* intact N2 molecule in the interstitial space of amorphous In–Ga–Zn oxide (In/Ga/Zn = 1/4/1), mean over sites beside voids: HISS + transition-state theory with r2SCAN prefactors (remark: a learned potential made the glass; not checked against measurements; a lower hop is often missed; one hop doesn't show how mobile it is) log10 of the lowest-barrier hop's rate per second, charge 0, N2 moving to another site, at 100 °C -14.2, log10 of the lowest-barrier hop's rate per second, charge 0, N2 moving to another site, at 250 °C -6.5, log10 of the lowest-barrier hop's rate per second, charge 0, N2 moving to another site, at 400 °C -2.3
* reaction Ta(CH3)3Cl2(g) + H2(g) + NH3(g) → TaN(s) + 3 CH4(g) + 2 HCl(g): RPBE//rev-vdW-DF2 (remark: this method missed its lab check, putting depositions too far uphill) reaction energy without zero-point or thermal corrections -2.23 eV, Gibbs free energy of reaction at 200 °C and 1 bar partial pressure of each gas -3.12 eV, Gibbs free energy of reaction at 300 °C and 1 bar partial pressure of each gas -3.29 eV, Gibbs free energy of reaction at 400 °C and 1 bar partial pressure of each gas -3.46 eV
* P on Si's site near the interface of SiO2 on Si(001) (model 3), 1.5 Å into the amorphous SiO2 from interface 2, at a site bonded to 4 O: HSE (remark: one site in one model; one charge is only metastable; includes a wider rearrangement of the stack; not converged with the cell's size; this method missed its lab check) defect level (0/-1) above EV of a-SiO2 5.48 eV, (0/-1) charge transition level below the CBM of amorphous SiO2 1.99 eV
* alpha-gallium oxide [R-3c], Ni in an interstitial position, charge +2, 2 unpaired electrons, no free-carrier scattering, 1e20 defects/cm³, averaged over directions: HSE06 (partly with r2SCAN force constants) + T-matrix and Boltzmann transport (remark: the same calculation in r2SCAN missed its lab check on dopants that give free carriers; the defect's scattering is probably a little low; leaves out scattering by the defect's spin or reorientation) κL (300 K, boundary MFP 20 nm) 4.89 W/m·K, κL (300 K, boundary MFP 100 nm) 7.05 W/m·K, κL (300 K, boundary MFP 1000 nm) 10.1 W/m·K
* WSi2 [I4/mmm], N trapped at a vacancy of Si, N next to 1 Si and 4 W: RPBE on rescaled r2SCAN geometries (remark: not checked against measurements) binding energy Eb between the vacancy and the N interstitial (zero-point vibrations omitted, positive if binding is favourable) 1.44 eV, Eb(N–vacancy) for interstitial N (positive = bound, incl. r²SCAN ZPE) 1.48 eV
* shorted capacitor of wurtzite Al0.67Sc0.33N (0001) on Ti-ended TiN(111) and under W(110), 8 cation planes thick, ordered alloy with zigzag chains of the rarer cation, rock-salt TiN and bcc W strained to fit the film, abrupt single-domain model: TASK on r2SCAN+rVV10 geometries (remark: not checked against measurements; the bottom electrode is strained by up to 5.6%; such voltages were far off in lab checks, mostly with the wrong sign) built-in potential at zero displacement field (top minus bottom electron barrier) 0.07 V
* AlH(CH3) adsorbed on the Cp-precovered, Al/Ni-terminated NiAl(110) surface (3.7 Cp/nm²), 1.64 nm² cell: rev-vdW-DF2 (remark: this method missed its lab check on clean surfaces; the clean surface's cell may differ in width) E_ads − E_ads(clean surface), positive if weaker 0.55 eV
* AlN (aluminum nitride) [F-43m], Sb on N's site at the intrinsic stacking fault on (111), charge 0, relative to its site in the bulk: PBEsol on rescaled r2SCAN geometries (VASP) (remark: not checked against measurements) relative energy of the site in a hexagonally stacked layer 0.3 Å from the fault centre towards the anion-terminated face 0.321 eV, segregation energy in a hexagonally stacked layer 2.2 Å from the fault centre towards the cation face 0.093 eV, E_site at d = 4.7 Å from the fault center (cation-face side, cubic layer) -0.137 eV
* the gas-phase ligand exchange Ni(acac)2 + Al(CH3)2Cl → Ni(acac)Cl + Al(acac)(CH3)2, acac: acetylacetonate: PBE0-D3(BJ)//ωB97X-D3(BJ) (remark: not checked against measurements; a ground state's spin is unsure) enthalpy of the transition state at 298 K relative to the separated reactants for step 2 of 2 on the triplet pathway -80.7 kJ mol⁻¹
* α-quartz GeO2 [P3121], Y on Ge's site next to Y on Ge's site, charge -1, spin 1/2, about C1 symmetry, nucleus: Y with 7 O at 2.09 to 3.01 Å, part of the defect, 4.74 Å from the atom with the most spin: DD-PBE0 on HSE06 geometries (remark: this charge is never the stable one) Voronoi spin population of the atom 0.002 electrons
* pristine copper (100) substrate, C atom (bonded to 3 H and C; one of 2 alike) of intact adsorbed Ru(EtCp)2, coverage 0.99 per nm²: RPBE ΔSCF on r2SCAN+rVV10 geometries (remark: its lab check passed, but had no case like this; partly dissociated, with a bond stretched by over 18%) binding energy of the C 1s photoemission line (zero at the Fermi level, calibrated using one measured line) 285.19 eV
* gas-phase dissociation AsH(NEt2)2⁻ → As(NEt2)2 + H⁻: ωB97M-V//ωB97X-D3(BJ) (remark: not checked against measurements; the ion is at best metastable) reaction energy for dissociation at 0 K 1.49 eV
* the reaction Ru(EtCp)(dmpd)* → Ru(EtCp)* + dmpd* on Ru(10-15) precovered with 5.9 O per nm², 1.69 nm² cell, dmpd: 2,4-dimethylpentadienyl: harmonic transition-state theory on rev-vdW-DF2 (remark: this method missed its lab check on clean surfaces' barriers; the barrier may be far too high, as the path may not begin at the reactant's lowest pose; the layer rearranges into a higher form than its reference, and a lower one may exist; the search may have missed a lower arrangement of the layer; may be too fast, as any rise to the separated fragments isn't counted) log10(reaction probability per collision from the gas) at 300 °C, site blocking by the layer ignored 0.0
* the reaction Ir(hfac)(CO)2(g) + 7 H2O(g) → Ir(s) + CF3CHO(g) + 5 CO2(g) + 11/2 H2(g) + 3 HF(g), hfac: hexafluoroacetylacetonate: RPBE//rev-vdW-DF2 (remark: this method missed its lab check, putting depositions too far uphill) reaction energy without zero-point or thermal corrections -0.17 eV, Gibbs free energy of reaction at 200 °C and 1 bar partial pressure of each gas -5.20 eV, Gibbs free energy of reaction at 300 °C and 1 bar partial pressure of each gas -6.01 eV, Gibbs free energy of reaction at 400 °C and 1 bar partial pressure of each gas -6.83 eV
* ferroelectric lithium tantalate, C in an interstitial position: DD-RSH-CAM (remark: a lower state may be missing; this method missed its lab check) trap depth Ec − Et (+4/0) 1.71 eV
* Ni diffusion along the symmetrical [1-10] tilt boundary (Σ = 3, (112) boundary plane) in face-centred cubic Al: r²SCAN (remark: this method missed its lab check) energy penalty for substitutional occupancy by Ni relative to its most stable state there 0.25 eV, substitutional nickel–aluminum vacancy pair energy relative to the most stable nickel state there 0.55 eV, energy penalty for Ni as an interstitial or interstitialcy relative to its most stable state there 0.00 eV
* ScAl [Pm-3m], Ni on the Sc site: r²SCAN (remark: not checked against measurements; may not be converged with the cell's size) solution energy of Ni relative to bulk Ni and bulk Sc 0.40 eV
* surface-hydroxylated α-Al2O3(0001) with bridge-bonded OH at an areal density of 15.3 nm⁻², band of the symmetric Ru-C stretch of C bonded to O and Ru (mixed with the skeletal bend at C bonded to O and Ru; one mode per cell) at the reacting site after the step Ru(chd)(CO)3 → Ru(chd)(CO)2* + CO (chd = 1,3-cyclohexadiene), 1.4 nm² cell: rev-vdW-DF2 (remark: the product may have lower forms) mean bond length ⟨r⟩ of the stretching bonds 1.883 Å
* CH2CCHCHCHCCH adsorbate on Rh(100): detailed balance with unit sticking on rev-vdW-DF2 (remark: this method missed its lab check on binding energies) desorption rate constant at 200 °C, log10(k/s⁻¹) -48.7, desorption rate constant at 300 °C, log10(k/s⁻¹) -36.4, desorption rate constant at 400 °C, log10(k/s⁻¹) -27.8
* amorphous In-Ga mixed oxide with a molar In-to-Ga ratio of 2:1, O atom (bonded to 3 In and 1 Ga at 1.86 to 2.50 Å), defect-free, quenched sample 4: r²SCAN (remark: such values missed their lab check; a learned potential made the glass) ¹⁷O NMR quadrupolar coupling parameter C_Q -3.22 MHz, EFG tensor asymmetry 0.80
* TiAlN2 [I41/amd], interstitial Ga, an ordered alloy: r²SCAN (remark: not checked against measurements; a lower, disordered structure isn't counted) heat of solution of Ga from bulk gallium 11.20 eV
* fluorinated m-HfO2(-111) holding 18.3 F/nm², after 4.6/nm² exchanges of O for 2 F, one impact of a neutral 50 eV Ar atom, incident along the normal, on a line that passes 0.85 Å from F 2.1 Å below the top and 1.61 Å from Hf 2.9 Å below the top, slab at 0 K, depths below the host's highest atom, negative above it: r2SCAN molecular dynamics (remark: one trajectory, not a mean) potential energy change at 315.8 fs 17.73 eV, potential energy change at 399.8 fs 15.42 eV
* Si0.5Ge0.5(100), dimers OH-terminated on Si and H-terminated on Ge, alternating sides along the row, band of the rock of CH3 bonded to Si (mixed with the antisymmetric Si-C stretch of CH3 bonded to Si; the 2nd highest in wavenumber of 3 such; 2 modes per cell) at the reacting site after the step O-H* + SiMe3(NMe2) → O-SiMe3* + HNMe2, 1.2 nm² cell: r2SCAN+rVV10 (remark: one random arrangement of the alloy; the product may have lower forms) ω_harm (intensity-weighted mean) 770 1/cm
* aqueous conversion of [La(C2O4)(OH)(H2O)5] (distorted dodecahedral, singlet, ligand bound by 2 carboxyl O) to [La(C2O4)(OH)(H2O)3] (trigonal prismatic, singlet, ligand bound by 2 carboxyl O), balanced by liquid water; ligand, in any protonation state: oxalate: LC-ωPBE-D3(BJ)/SMD//B3LYP-D4 with no outer waters (remark: not checked against measurements) standard free energy change ΔG° at 25 °C -15.0 kJ mol⁻¹